First-principles data

InAs/GaSb(001) heterojunction / r2SCAN / valence-band edge of InAs above that of GaSb -0.40 eV / conduction-band edge of InAs above that of GaSb -0.78 eV